{"formula": "amorphous SiO2 of low density", "case": "one H2 molecule, at one cell's bottleneck, centred 3.24 Å from the nearest atom of the undisturbed glass, closest contact H to O 2.95 Å, at the transition state", "xc": "r²SCAN+rVV10", "remark": "the glass is a bond-switching model; the top is approximate, as no saddle converged", "net Bader charge on the molecule [e]": 0.00, "bond length r of the molecule [Å]": 0.744, "maximum displacement magnitude among the glass matrix atoms [Å]": 0.01, "distortion energy of the glass matrix [eV]": 0.00}
{"formula": "Si27C18O45H54 model of organosilicate glass (SiCOH) with a methyl-to-silicon ratio of 2:3", "case": "one HF molecule, saddle-point configuration at the limiting constriction of one cell, centered 1.93 Å from the nearest atom of the unperturbed glass matrix, minimum contact distance 2.10 Å (H to H)", "xc": "r²SCAN+rVV10", "remark": "the glass is a bond-switching model; the gas only turns or shifts at the saddle", "net Bader charge on the molecule [e]": -0.02, "bond length r of the molecule [Å]": 0.935, "maximum displacement magnitude among the glass matrix atoms [Å]": 1.92, "distortion energy of the glass matrix [eV]": 0.06}